Compound & Theory & Remark & Nearest Co neighbor distance in the transition-state geometry of the most favorable hop [Å] & Vertical distance above the clean surface's outermost atom at the saddle of the minimum-barrier hop [Å] & Bader charge in the transition state (TS) of the easiest hop [e] & Absolute Hirshfeld spin moment of the adatom at the saddle point of the easiest hop [Bohr magnetons] \\
\hline
single adatom of Cu on Co(0001) with one quarter of its top-layer sites taken by Sn & RPBE & the added element's arrangement is assumed & 2.31 & 1.32 & 0.02 & 0.04 \\